- cubic Cs<sub>2</sub>RbAsF<sub>6</sub> [Fm-3m]: PBEsol+D3(BJ) polycrystalline Poisson's ratio ν (Hill average) 0.346, longitudinal sound velocity v<sub>l</sub> (polycrystalline) 3.729 km s⁻¹, isotropic aggregate V<sub>S</sub> 1.808 km s⁻¹, elastic Debye temperature θ<sub>D</sub> 222.6 K
- Mo5Cr [C2/m]: SCAN (remark: doubtful: it includes the strain energy of another functional's geometry) E<sub>f</sub> 0.05 eV atom⁻¹
- monoclinic FeCo<sub>3</sub>Si<sub>2</sub> [Cm], Cm chemical order, 53% hetero-pairs: DFT-PBEsol crystal density 7.704 g/cm^3, average nearest-neighbor distance ⟨d<sub>NN</sub>⟩ 2.331 angstrom
- Gd2Sn2O7 [Fd-3m]: DFT-HSE06 magnetization M 1.27 μ_B/atom
- tetragonal NpFe<sub>2</sub>Si<sub>2</sub> [I4/mmm], biaxially strained by +4.5% in the (001) plane, cell otherwise fixed: DFT (LDA) magnetization M 0.00 μ_B/atom
- Ru2CoCu5 [P3m1]: PBEsol+SOC calculated band gap E<sub>g</sub> 0.00 eV
- tetragonal Pu<sub>2</sub>Pt<sub>2</sub>In [P4/mbm]: DFT-PBEsol (remark: not the ground state) crystal density 15.33 g/cm^3, average nearest-neighbor distance ⟨d<sub>NN</sub>⟩ 2.853 angstrom, lattice parameter a 7.595 angstrom, unit cell dimension c 3.730 angstrom, average distance from the In site to its 4 nearest neighbors 2.968 angstrom
- HgZn4SeTe4 [Cm], at 4.5 GPa: DFT-HSE06 lattice parameter a 22.02 angstrom, b-axis lattice constant 4.221 angstrom, unit cell dimension c 5.952 angstrom, crystal density 6.551 g/cm^3, average nearest-neighbor distance ⟨d<sub>NN</sub>⟩ 2.537 angstrom